Y$_3$AsTe$_2$ (space group P$\bar{3}$m1, trigonal), La$_{Y}$ (next to 3 As and 3 Te), 1 out of 12 by HSE06 → density of states within about 0.4 eV of the Fermi level 0.420 states/eV per atom
fcc elemental iron (space group Fm$\bar{3}$m, cubic), Sb$_{Fe}$, 1 out of 27 by MS-PBEl → density of states within about 0.4 eV of the Fermi level 0.997 states/eV per atom, spin polarisation near the Fermi level -67.56 %, net spin moment of the cell 70.53 μB, largest spin moment on one atom 2.775 μB
Nb$_3$Si$_2$ (space group P4/mbm, tetragonal), Pb$_{Si}$, 1 out of 12 by PBEsol → density of states within about 0.4 eV of the Fermi level 0.591 states/eV per atom
La2YPt2 (space group P4/mbm), neutral Y vacancy, 30-atom cell by r2SCAN → density of states within about 0.4 eV of the Fermi level 0.859 states/eV per atom
Ta$_2$Nb$_4$CN$_5$ (space group P$\bar{6}$m2, hexagonal), P$_{N}$ (site 1 of 3), 1 out of 20 by PBEsol → density of states within about 0.4 eV of the Fermi level 0.304 states/eV per atom
Pd$_4$Cu$_3$As (space group I4/mmm, tetragonal), Ga$_{As}$, 1 out of 4 by PBEsol → density of states within about 0.4 eV of the Fermi level 0.386 states/eV per atom
ZrPtPd$_2$ (space group P4/mmm, tetragonal) by HSE06 (remark: doubtful: the average over energy may be far from the value at the Fermi level itself, and can even change the other way) → density of states within about 0.4 eV of the Fermi level 0.338 states/eV per atom
LaScNi$_2$Sn$_2$ (space group C2/m, monoclinic), V$_{Sc}$[0], cell size N$_{atoms}$ = 24 by HSE06 → density of states within about 0.4 eV of the Fermi level 0.499 states/eV per atom